{"compound": "CdZn4Te4Se", "space_group": "Imm2", "system": "Ag on Zn's site", "method": "the study of a defect (r2SCAN+rVV10, against HSE06's band edges)", "defect formation energy (DFE) with E_F at the center of the band gap, under defect-favoring growth conditions [eV]": 0.11, "defect formation energy at mid-gap on the lowest-energy site under the most favorable growth conditions [eV]": 0.11}
{"compound": "SrZr3N4", "space_group": "I4/mmm, #139", "system": "(100) facet", "method": "r²SCAN", "remark": "on (100), C next to Zr, H to N", "CH4 dissociated-state energy with the fragments next to each other (r2SCAN meta-GGA) [eV]": 0.19}
{"compound": "Mg2ZnWO6", "space_group": "R3, #146", "method": "HSE", "computed band gap [eV]": 4.55}
{"compound": "In2GeSiSe6", "space_group": "P31m, #157", "method": "G0W0 with spin-orbit coupling", "computed band gap [eV]": 1.73}
{"compound": "CoIn3", "space_group": "P42/mnm", "method": "r2SCAN+rVV10", "bulk modulus [GPa]": 88}
{"compound": "As16S17", "space_group": "P1, #1", "system": "zirconium replacing arsenic", "method": "r2SCAN+rVV10, against HSE06's band edges", "depth of the donor charge transition level from the CBM [eV]": 1.65, "E_A − E_V [eV]": 1.30, "deepest defect level measured from the nearest band edge [eV]": 1.23, "defect-related photoluminescence (PL) peak energy [eV]": 0.88, "classical barrier for nonradiative carrier capture [eV]": 0.46}
{"compound": "AgCu2GeTe4", "space_group": "I-42m, #121", "system": "(103) facet", "method": "r2SCAN+rVV10", "surface formation energy [J/m^2]": 0.53}
{"compound": "GeVO(PO4)", "space_group": "Pna21, #33", "system": "(010) facet", "method": "r²SCAN", "surface formation energy [J/m^2]": 0.46}
{"compound": "SrZnIn3", "space_group": "I4mm, #107", "system": "(112) facet", "method": "r²SCAN", "remark": "on the Zn side of (112), N next to Sr and Zn, H to In, Sr and Zn", "NH3 dissociated-state energy with the fragments next to each other (r2SCAN meta-GGA) [eV]": -0.51}
{"compound": "La8Sc7CrO24", "space_group": "P-1, #2", "method": "HSE", "volume per atom [Å³/atom]": 13.1}
{"compound": "Ti2Ni3Zn", "space_group": "P-3m1, #164", "method": "r²SCAN", "volume per atom [Å³/atom]": 12.7}
{"compound": "Na2UGeO6", "space_group": "P42/m", "system": "(112) surface", "method": "r2SCAN+rVV10", "CBM depth below vacuum (semi-local functional) [eV]": 4.19, "depth of the valence band maximum below the vacuum level in semilocal DFT [eV]": 6.89}
{"compound": "Ni2PtSi4", "space_group": "R-3m, #166", "system": "(10-14) facet, without spin polarization", "method": "r²SCAN", "workfunction [eV]": 4.88}
{"compound": "Sc2NH", "space_group": "P3m1, #156", "method": "GGA-PBEsol", "crystallographic density D_x [g cm⁻³]": 3.66, "decomposition energy (negative if stable) [meV/atom]": 58, "DOS at E_F [per eV per atom]": 0.44}
{"compound": "Ti2VO4", "space_group": "P-1, #2", "method": "r2SCAN+U", "crystallographic density D_x [g cm⁻³]": 4.32, "decomposition energy (negative if stable) [meV/atom]": 153, "DOS at E_F [per eV per atom]": 0.03}
{"compound": "PdIn2", "space_group": "Fm-3m, #225", "system": "(331) facet", "method": "r2SCAN+rVV10", "surface formation energy [J/m^2]": 1.11}